Relaxed structures from a DFT study of AlCl3 adsorbed on Al/Co-terminated CoAl(110) precovered with 6.6 CO per nm²

They can include metastable forms and reference structures, such as a clean host or a free molecule. Learned potentials proposed many of the starting structures, and made any amorphous part.

A slab (Al33C6Cl3Co32O6), relaxed in rev-vdW-DF2 with the first 32 atoms held:
80
Lattice="9.8332 0 0 -3.2777 9.2708 0 0 0 25" pbc="T T F"
Al 0 0 6
Co 2.458 0 6
Al 4.917 0 6
Co 7.375 0 6
Co -0.819 2.318 6
Al 1.639 2.318 6
Co 4.097 2.318 6
Al 6.555 2.318 6
Al -1.639 4.635 6
Co 0.819 4.635 6
Al 3.278 4.635 6
Co 5.736 4.635 6
Co -2.458 6.953 6
Al 0 6.953 6
Co 2.458 6.953 6
Al 4.917 6.953 6
Co 0.819 1.159 8.007
Al 3.278 1.159 8.007
Co 5.736 1.159 8.007
Al 8.194 1.159 8.007
Al 0 3.477 8.007
Co 2.458 3.477 8.007
Al 4.917 3.477 8.007
Co 7.375 3.477 8.007
Co -0.819 5.794 8.007
Al 1.639 5.794 8.007
Co 4.097 5.794 8.007
Al 6.555 5.794 8.007
Al -1.639 8.112 8.007
Co 0.819 8.112 8.007
Al 3.278 8.112 8.007
Co 5.736 8.112 8.007
Al 0.003 0.005 9.999
Co 2.471 0.007 10.014
Al 4.924 0.004 9.995
Al 1.638 2.318 9.999
Co 4.13 2.303 9.998
Al 6.575 2.318 10.01
Co 0.786 4.635 10.027
Co 5.734 4.621 10.028
Al 8.193 4.631 10.017
Al 3.283 4.651 9.997
Al 4.897 6.934 10.016
Al -0.011 6.953 9.994
Co 2.431 6.959 10.02
Co 7.356 6.952 10.008
Co 4.112 9.268 10.012
Co -0.797 2.336 10.059
Co 2.483 3.486 11.882
Co 5.787 1.134 12.039
Al 8.238 1.167 12.027
Co -0.857 5.821 12.035
Al 1.609 5.77 12.037
Co 4.082 5.756 12.038
Al 6.521 5.784 12.018
Al -1.641 8.122 11.973
Co 0.817 8.13 12.032
Al 3.282 8.098 11.986
Co 5.724 8.094 12.045
Co 0.844 1.147 12.06
Al 3.303 1.21 12.053
Al 4.894 3.442 12.083
Co 7.397 3.476 12.077
Al 0.074 3.502 12.37
C -1.18 6.095 13.733
C 1.055 0.883 13.773
C 6.093 0.936 13.754
C 7.253 3.56 13.822
C 5.649 7.99 13.784
C 0.787 8.18 13.783
Al 2.626 3.804 14.172
Cl 3.325 5.97 14.37
O -1.428 6.3 14.847
O 1.204 0.662 14.901
O 6.357 0.764 14.869
Cl 0.534 3.782 14.944
O 5.613 7.941 14.94
O 0.763 8.217 14.939
O 7.155 3.62 14.972
Cl 3.876 2.723 15.509

A slab (Al33C6Cl3Co32O6), relaxed in rev-vdW-DF2 with the first 32 atoms held:
80
Lattice="9.8332 0 0 -3.2777 9.2708 0 0 0 25" pbc="T T F"
Al 0 0 6
Co 2.458 0 6
Al 4.917 0 6
Co 7.375 0 6
Co -0.819 2.318 6
Al 1.639 2.318 6
Co 4.097 2.318 6
Al 6.555 2.318 6
Al -1.639 4.635 6
Co 0.819 4.635 6
Al 3.278 4.635 6
Co 5.736 4.635 6
Co -2.458 6.953 6
Al 0 6.953 6
Co 2.458 6.953 6
Al 4.917 6.953 6
Co 0.819 1.159 8.007
Al 3.278 1.159 8.007
Co 5.736 1.159 8.007
Al 8.194 1.159 8.007
Al 0 3.477 8.007
Co 2.458 3.477 8.007
Al 4.917 3.477 8.007
Co 7.375 3.477 8.007
Co -0.819 5.794 8.007
Al 1.639 5.794 8.007
Co 4.097 5.794 8.007
Al 6.555 5.794 8.007
Al -1.639 8.112 8.007
Co 0.819 8.112 8.007
Al 3.278 8.112 8.007
Co 5.736 8.112 8.007
Al 0.011 0.012 10.014
Co 7.348 0.014 9.998
Al 1.627 2.292 10.015
Co 4.084 2.31 10.012
Al 6.542 2.322 9.991
Co 8.986 2.327 10.021
Al -1.633 4.644 9.993
Co 0.835 4.625 10.008
Al 3.287 4.634 9.993
Co 5.745 4.647 10.01
Co -2.42 6.957 10.03
Al 0.014 6.95 10.017
Co 2.481 6.957 10.028
Al 4.931 6.963 9.997
Al 1.632 9.265 10.008
Co -0.823 9.24 10.057
Co 5.763 8.149 11.926
Co 0.827 1.128 12.021
Al 3.253 1.131 12.041
Al 8.159 1.143 12.029
Co 5.705 1.175 12.04
Al 0.008 3.452 11.998
Co 2.474 3.46 12.035
Al 4.917 3.487 11.979
Co 7.355 3.502 12.019
Co -0.764 5.756 12.04
Al 1.687 5.78 12.006
Co 4.127 5.799 12.049
Al 6.578 5.847 12.033
Co 0.861 8.089 12.067
Al 3.347 8.13 12.089
Al -1.637 8.069 12.351
C -0.442 5.493 13.741
C 5.462 1.346 13.767
C 2.518 3.38 13.778
C 7.254 3.604 13.763
C 4.346 5.693 13.778
C 1.064 7.98 13.804
Al 5.966 8.713 14.191
Cl 0.053 1.665 14.268
O 5.255 1.49 14.897
O 2.575 3.339 14.933
O 7.175 3.689 14.915
O -0.191 5.292 14.855
O 4.51 5.569 14.918
O 1.208 7.895 14.948
Cl -1.953 7.942 14.968
Cl 4.414 8.657 15.637

A slab (Al33C6Cl3Co32O6), relaxed in rev-vdW-DF2 with the first 32 atoms held:
80
Lattice="9.8332 0 0 -3.2777 9.2708 0 0 0 25" pbc="T T F"
Al 0 0 6
Co 2.458 0 6
Al 4.917 0 6
Co 7.375 0 6
Co -0.819 2.318 6
Al 1.639 2.318 6
Co 4.097 2.318 6
Al 6.555 2.318 6
Al -1.639 4.635 6
Co 0.819 4.635 6
Al 3.278 4.635 6
Co 5.736 4.635 6
Co -2.458 6.953 6
Al 0 6.953 6
Co 2.458 6.953 6
Al 4.917 6.953 6
Co 0.819 1.159 8.007
Al 3.278 1.159 8.007
Co 5.736 1.159 8.007
Al 8.194 1.159 8.007
Al 0 3.477 8.007
Co 2.458 3.477 8.007
Al 4.917 3.477 8.007
Co 7.375 3.477 8.007
Co -0.819 5.794 8.007
Al 1.639 5.794 8.007
Co 4.097 5.794 8.007
Al 6.555 5.794 8.007
Al -1.639 8.112 8.007
Co 0.819 8.112 8.007
Al 3.278 8.112 8.007
Co 5.736 8.112 8.007
Al 0.004 0.003 10.017
Co 7.37 0.019 10.008
Co -0.806 2.325 10.028
Al 1.646 2.3 10.01
Co 4.105 2.305 10.012
Al 6.568 2.343 10.017
Co 0.845 4.61 9.997
Al 3.277 4.628 9.995
Al 8.181 4.626 9.998
Co 5.722 4.659 10.021
Co 2.456 6.939 10.014
Co -2.469 6.985 10.027
Al 0 6.954 9.998
Al 4.914 6.964 9.994
Al 1.636 9.267 9.999
Co -0.829 9.244 10.059
Co -0.818 5.769 11.882
Al 3.286 1.116 12.028
Co 5.75 1.177 12.046
Al 8.194 1.195 12.017
Co 2.5 3.437 12.039
Al 4.932 3.478 11.987
Co 7.408 3.505 12.04
Co 4.081 5.792 12.033
Al 6.569 5.831 12.038
Al 3.269 8.111 11.973
Co 5.7 8.139 12.035
Co 0.828 1.139 12.076
Al 0.027 3.51 12.082
Al 1.6 5.754 12.054
Co 0.84 8.095 12.059
Al -1.637 8.034 12.374
C 5.336 8.355 13.733
C 0.703 1.252 13.821
C 5.831 1.285 13.784
C 2.792 3.218 13.753
C 4.021 5.808 13.783
C 1.16 7.99 13.773
Al -1.063 5.53 14.172
Cl 6.962 4.148 14.37
O 5.062 8.522 14.848
O 5.87 1.336 14.94
O 3.043 3.029 14.869
O 3.975 5.821 14.939
Cl -1.747 7.513 14.938
O 1.417 7.928 14.902
O 0.613 1.329 14.971
Cl 0.372 4.723 15.515

A slab (Al33C6Cl3Co32O6), relaxed in rev-vdW-DF2 with the first 32 atoms held:
80
Lattice="9.8332 0 0 -3.2777 9.2708 0 0 0 25" pbc="T T F"
Al 0 0 6
Co 2.458 0 6
Al 4.917 0 6
Co 7.375 0 6
Co -0.819 2.318 6
Al 1.639 2.318 6
Co 4.097 2.318 6
Al 6.555 2.318 6
Al -1.639 4.635 6
Co 0.819 4.635 6
Al 3.278 4.635 6
Co 5.736 4.635 6
Co -2.458 6.953 6
Al 0 6.953 6
Co 2.458 6.953 6
Al 4.917 6.953 6
Co 0.819 1.159 8.007
Al 3.278 1.159 8.007
Co 5.736 1.159 8.007
Al 8.194 1.159 8.007
Al 0 3.477 8.007
Co 2.458 3.477 8.007
Al 4.917 3.477 8.007
Co 7.375 3.477 8.007
Co -0.819 5.794 8.007
Al 1.639 5.794 8.007
Co 4.097 5.794 8.007
Al 6.555 5.794 8.007
Al -1.639 8.112 8.007
Co 0.819 8.112 8.007
Al 3.278 8.112 8.007
Co 5.736 8.112 8.007
Al 4.922 0.008 9.988
Al 1.646 2.325 9.988
Co 4.097 2.316 9.985
Al 6.549 2.308 9.989
Co 9.012 2.318 10.005
Al 3.271 4.626 9.989
Co 5.732 4.63 10.047
Al 8.174 4.639 10.006
Co 0.789 4.658 9.992
Al 4.931 6.942 10.015
Al -0.008 6.973 10.015
Co 2.461 6.95 10.005
Al -3.26 9.264 10.025
Co 4.123 9.254 9.988
Co -2.45 6.96 10.081
Co -0.821 9.269 10.069
Co 5.749 1.15 11.908
Co 2.448 3.482 11.909
Al 8.21 1.139 11.986
Al -0.012 3.494 11.976
Al 1.628 5.795 11.989
Al 3.306 8.103 11.975
Co 0.851 1.232 12.062
Al 3.299 1.183 12.064
Al 4.896 3.446 12.055
Co 7.341 3.417 12.064
Co 4.054 5.739 12.065
Co -0.821 5.793 12.077
Al 6.536 5.782 12.11
Co 5.738 8.107 12.086
Co 0.879 8.158 12.06
Al -1.63 8.14 12.271
C 0.865 1.766 13.721
C 7.267 2.962 13.746
C -0.626 5.611 13.739
C 1.359 8.342 13.726
C 3.684 5.53 13.756
C 5.399 8.29 13.795
O 0.84 2.13 14.826
O 1.696 8.425 14.835
O 7.253 2.652 14.865
O 3.418 5.414 14.88
O -0.5 5.501 14.93
O 5.124 8.434 14.91
Cl -1.507 8.387 15.165
Cl 6.424 5.581 16.078
Al -1.524 6.505 16.243
Cl -0.414 6.461 18.001

A slab (Al32C6Co32O6), relaxed in rev-vdW-DF2 with the first 32 atoms held:
76
Lattice="9.8332 0 0 -3.2777 9.2708 0 0 0 25" pbc="T T F"
Al 0 0 6
Co 2.458 0 6
Al 4.917 0 6
Co 7.375 0 6
Co -0.819 2.318 6
Al 1.639 2.318 6
Co 4.097 2.318 6
Al 6.555 2.318 6
Al -1.639 4.635 6
Co 0.819 4.635 6
Al 3.278 4.635 6
Co 5.736 4.635 6
Co -2.458 6.953 6
Al 0 6.953 6
Co 2.458 6.953 6
Al 4.917 6.953 6
Co 0.819 1.159 8.007
Al 3.278 1.159 8.007
Co 5.736 1.159 8.007
Al 8.194 1.159 8.007
Al 0 3.477 8.007
Co 2.458 3.477 8.007
Al 4.917 3.477 8.007
Co 7.375 3.477 8.007
Co -0.819 5.794 8.007
Al 1.639 5.794 8.007
Co 4.097 5.794 8.007
Al 6.555 5.794 8.007
Al -1.639 8.112 8.007
Co 0.819 8.112 8.007
Al 3.278 8.112 8.007
Co 5.736 8.112 8.007
Al 0 0 10.012
Co 2.454 0.012 10.022
Al 4.916 0 10.007
Co -0.809 2.319 10.023
Al 1.653 2.338 10.007
Co 4.131 2.305 10.01
Al 6.563 2.312 10.012
Al -1.639 4.635 10.007
Al 3.278 4.635 9.999
Co 5.758 4.609 10.009
Co 0.797 4.662 10.009
Al 4.902 6.933 10.007
Al -0.008 6.959 10.012
Co 2.424 6.966 10.009
Co 7.364 6.951 10.023
Co 4.1 9.259 10.021
Co 2.48 3.51 11.924
Co 4.075 5.761 11.923
Al 8.218 1.145 12.018
Al 3.288 1.207 12.036
Al 0.036 3.498 12.038
Al 6.52 5.771 12.037
Al -1.664 8.125 12.019
Al 3.266 8.065 12.034
Co 5.764 1.137 12.06
Co 0.839 1.185 12.072
Al 4.891 3.491 12.129
Co 7.392 3.463 12.06
Co -0.836 5.808 12.06
Al 1.664 5.779 12.13
Co 0.791 8.133 12.061
Co 5.713 8.082 12.07
C 5.926 1.004 13.797
C 0.935 1.328 13.804
C 7.423 3.433 13.808
C -0.871 5.841 13.808
C 5.597 7.923 13.8
C 0.632 8.267 13.797
O 6.054 0.895 14.943
O 0.507 8.376 14.944
O 0.981 1.402 14.96
O 7.445 3.413 14.965
O -0.896 5.865 14.965
O 5.535 7.837 14.955
